formula; symmetry; case; functional; remark; result
a-In–Ga–Zn–O with cation ratio In:Ga:Zn = 1:2:1; -; O atom (bonded to 2 Ga and 1 Zn at 1.82 to 1.99 Å), defect-free, quenched sample 2; HSE06 on r2SCAN geometries; "such values missed their lab check; a learned potential made the glass"; NQCC C_Q for ¹⁷O 5.58 MHz
Pd in place of one Al atom 5.8 Å below the Al-terminated RuAl(100) surface; -; -; rev-vdW-DF2; -; "z(Pd) − z(top atoms of clean surface) -5.77 Å; off-site displacement of Pd 0.02 Å; shortest d(Pd–Ru) 2.61 Å; shortest d(Pd–Al) 2.97 Å; Pd Bader charge -0.31 e; maximum relaxation distance of any host atom 0.05 Å"
gaseous HONO⁻; -; doublet, anion of: nitrous acid; ωB97X-D3(BJ); -; "harmonic vibrational wavenumber (mode 1 of 6, in increasing order) 316 cm⁻¹; harmonic vibrational wavenumber (mode 2 of 6, in increasing order) 352 cm⁻¹; harmonic vibrational wavenumber (mode 3 of 6, in increasing order) 650 cm⁻¹; harmonic vibrational wavenumber (mode 4 of 6, in increasing order) 1152 cm⁻¹; harmonic vibrational wavenumber (mode 5 of 6, in increasing order) 1442 cm⁻¹; harmonic vibrational wavenumber (mode 6 of 6, in increasing order) 3765 cm⁻¹"
baddeleyite-type HfO₂; -; tungsten at the hafnium position, net spin 2 μB at charge 0 and 3 μB at charge -1; r2SCAN; "from an extrapolated curve; such barriers missed their lab check, and real ones can be far lower"; "classical electron capture barrier at charge 0 from the configuration coordinate diagram 0.16 eV; activation barrier for capture of an electron at charge 0, Marcus model 0.15 eV"
transition state for the gas-phase ligand-exchange reaction AlH(CH₃)₂ + BCl₃ → AlH(CH₃)Cl + BCl₂CH₃; -; singlet path; ωB97X-D3(BJ); -; "Al···C separation in the bond undergoing cleavage 2.00 Å; MBO of the breaking Al–C bond 0.89; B···Cl separation in the bond undergoing cleavage 1.82 Å; MBO of the breaking B–Cl bond 1.03; bond-forming Al···Cl distance 2.46 Å; Mayer bond order of the developing aluminum–chlorine bond 0.37"
CHC* dissociation to C2* + H* at the (321) surface of molybdenum; -; -; r2SCAN+rVV10//rev-vdW-DF2; the same calculation in rev-vdW-DF2 missed its lab check; forward activation barrier from the adsorbed reactant 0.73 eV
β-Si3N4; P63/m; Zn on Si's site, net spin 1 μB at charge -1 and 0 μB at charge -2; DD-r2SCAN; such values missed their lab check; "photon energy of vertical emission on electron capture at charge -1, if radiative 3.90 eV; vertical photoionisation energy for electron release from charge state -2 5.72 eV; Eem^vert (h⁺ capture, initial q = -2) 1.23 eV; vertical optical transition energy for hole ionization at q = -1 3.05 eV"
tetragonal (P42/nmc) HfO2 with Sr on 6.25% of the cation sites and compensating vacancies on 3.12% of the O sites, with the dopants filling adjacent cation planes in turn, normal to the polar phase's b axis; -; stress-free, Hf30Sr2O62 cell; r2SCAN+rVV10; "this method missed its lab check; the tetragonal cell is distorted, and is tetragonal only on average"; "mean static relative permittivity at constant strain 29.3; lowest eigenvalue of the clamped static dielectric tensor 23.9; median principal value of the static relative permittivity tensor, constant strain 26.0; largest principal static relative permittivity ε^S 38.1"
α-cristobalite SiO2(101) with 4.9 single silanols per nm²; -; "reaction O-AlEt2* + H2O + H2O → O-AlEt(OH)* + C2H6 + H2O (co-reactant's ligand exchange; following O-H* + AlEt3 → O-AlEt2* + C2H6; the grafted Al is bonded to one O and one OH of the surface), 1.63 nm² cell"; r2SCAN+rVV10; not checked against measurements; "E_coads of both molecules before reaction, negative = bound -1.57 eV; net reaction energy including product desorption, from separated reactants to separated products -1.96 eV; energy of the adsorbed products relative to the separated reactants, before desorption -3.22 eV; E(both gaseous products desorbed) − E(both adsorbed) 1.26 eV"
Si adatom on Pt₂Si(001) (I4/mmm phase, Si-terminated); -; ideal cut, lowest-energy termination; r2SCAN; "not checked against measurements; this ideal face wouldn't be stable in equilibrium"; E_form^eff (T = 300 °C, vs. bulk crystal at exact stoichiometry) 1.99 eV
gas-phase dissociative electron attachment e⁻ + InMe(CF3) → In(CF3)⁻ + CH3; -; -; ωB97M-V//ωB97X-D3(BJ); not checked against measurements; thermodynamic energy threshold E_thr at 0 K 0.21 eV
a-In–Ga–Zn–O with cation ratio In:Ga:Zn = 5:1:3; -; "Zn atom (bonded to 4 O; 3.76 Å from the defect) at an O vacancy (charge +2; the missing O was bonded to 3 In and 1 Ga; nearest metals In at 2.3 Å, In at 2.3 Å, Ga at 2.5 Å, In at 2.6 Å and In at 3.4 Å)"; HSE06 on r2SCAN geometries; "such values missed their lab check; a learned potential made the glass"; ⁶⁷Zn NQCC (C_Q) -27.0 MHz
bare TiN(100); -; "reaction [Cl]* + Ru(EtCp)2 → EtCp* + [Cl]Ru(EtCp) (Ru(EtCp)2 = bis(ethylcyclopentadienyl)ruthenium) at a full inhibitor layer of chlorotrimethylsilane (bound by SiMe3Cl → SiC3H9* + Cl*; 2.2 per nm²), less one molecule per cell,, 1.78 nm² cell, gas at 10 Pa"; transition-state theory on rev-vdW-DF2//r2SCAN+rVV10; "not checked against measurements; no saddle was found; the products lie above the transition state; with estimated vibrations"; "log10 of net reaction events per site per second at 150 °C, disregarding competing reactions -22.6; log10 of net reaction events per site per second at 250 °C, disregarding competing reactions -17.1; log10 of net reaction events per site per second at 350 °C, disregarding competing reactions -14.0"
Re; P6₃/mmc, No. 194; substitutional tantalum impurity; PBEsol on r2SCAN geometries; not checked against measurements; heat of solution of Ta from bulk tantalum 0.48 eV
Ge–H bond oxidation in Ge(GeH₃)₃-H (germanium cluster model) by aqueous peracetic acid (PAA); -; 3 further explicit waters, etchant at 1 mol/L, one-step oxidation; LC-ωPBE-D3(BJ)/SMD//B3LYP-D4; "this method missed its lab check; B3LYP-D4 and ωB97M-V disagree, so the saddle may be misplaced; ωB97M-V's barriers for Ge and SiGe are far above those from measured etch rates"; "largest free energy barrier at 25 °C measured from the reactants or any preceding minimum 135.0 kJ/mol; log10(k_Eyring/s⁻¹) per bond at 25 °C with 1 mol/L etchant -10.9"
bare W(110) versus amorphous Si3N4 with 4.3 NH2 and 4.3 NH per nm²; -; initial uptake of WOCl4 with no inhibitor, precursor at 10 Pa; transition-state theory on optB88-vdW//r2SCAN+rVV10 (no better than guessing on published processes); "r2SCAN+rVV10 missed its lab check on sticking probabilities; first steps on ideal surfaces, not a film's selectivity; one patch of a glass that a learned potential made; the slab has a lower form; this approach missed its lab check on selectivity; uptake on W(110) may be too high"; "log10 of the uptake selectivity for W(110) over Si₃N₄ (ratio of rates) at 250 °C 0.0; log10 of the uptake selectivity for W(110) over Si₃N₄ (ratio of rates) at 400 °C 0.0; log10 of the uptake selectivity for W(110) over Si₃N₄ (ratio of rates) at 550 °C 0.0"
Co(iPr-amd)2 adsorbed on Co/Si-terminated CoSi2(110); -; iPr-amd: N,N'-diisopropylacetamidinate; r2SCAN+rVV10//rev-vdW-DF2; "the same calculation in rev-vdW-DF2 missed its lab check; may be bound too weakly, as this method favours another spin"; "adsorption energy E_ads (negative = bound) -2.38 eV; formation energy (reference phases: Co(s), CH₄(g), NH₃(g), H₂(g)) 14.19 eV"
interstitial O in amorphous In-Ga-Zn oxide (In:Ga:Zn = 3:1:1); -; at a site where it rests at charge 0 as a peroxide ion, with O bonded to In at 2.19 Å, In at 2.25 Å, and O bonded to Zn at 2.05 Å, In at 2.23 Å; DD-PBE0; "a learned potential made the glass; not checked against measurements, and a related check on crystals missed; a single hole may be bound too weakly; one site in one model"; "(0/-) charge transition level below the CBM 0.55 eV; (0/-) charge transition level above the VBM 2.42 eV"
the reaction MoI4* + H* → MoI3* + HI* on Si-terminated Mo3Si(110); -; -; rev-vdW-DF2; the barrier may be too low, as DFT didn't follow the whole path; "Mo–I distance in the transition state, breaking bond 4.53 Å; length of the forming I-H bond in the transition state 1.65 Å; modulus of the imaginary harmonic frequency of the transition structure on a rigid slab 152 cm⁻¹; net Bader charge of the adsorbate at the transition state -0.51 e; ΔE_ZPE‡ for the forward reaction -0.07 eV"
vacant O site in amorphous In–Ga oxide (In:Ga = 1:2); -; 180-atom sample no. 6, Fermi level at the conduction band minimum, against ½O2; r2SCAN; "a learned potential made the glass; not checked against measurements"; "E_form (q = +2, most stable site) 2.32 eV; E_form (q = 0, most stable site) 2.83 eV"
2-atom Ti cluster on the bare InP(110) surface; -; lowest form found, including any reaction with the surface; HSE06+D3(BJ)//r2SCAN+rVV10; "the same calculation in r2SCAN+rVV10 missed its lab check; an atom lies within the surface; it reacts with the surface, and a lower structure may well be missing; the program warned about an electronic state"; "binding energy per atom relative to isolated adatoms (positive = bound) 0.01 eV; binding energy per atom relative to free atoms (positive = bound) 4.21 eV"
polar orthorhombic HfO₂ with Ti substituting for 6.25% of the cations; -; (111) film at 0% biaxial strain, one quasi-random Hf30Ti2O64 cell, uniform polarization reversal through the tetragonal structure; HSE06 on r2SCAN+rVV10 geometries; the tetragonal structure is distorted; calculated VBM–CBM gap (at the transition state) 4.97 eV
anatase O₂Ti; I4₁/amd, No. 141; ruthenium at the titanium position; r2SCAN; -; "nearest-neighbour Ru–O distance, charge state 0 1.95 Å; displacement of Ru from the lattice site in charge state 0 0.00 Å; nearest-neighbour Ru–O distance, charge state -1 1.97 Å; displacement of Ru from the lattice site in charge state -1 0.05 Å; nearest-neighbour Ru–O distance, charge state -2 2.00 Å; displacement of Ru from the lattice site in charge state -2 0.16 Å"
Ru; P6₃/mmc, No. 194; Hf_Ru at a basal <a>-type edge dislocation, Burgers vector 1/3⟨11-20⟩, line along ⟨1-100⟩, glide plane (0001), one defect per 9.3 Å of line; RPBE on PBEsol geometries; the same calculation in r2SCAN missed its lab check in other metals; defect–dislocation interaction energy, with attraction counted as positive 1.84 eV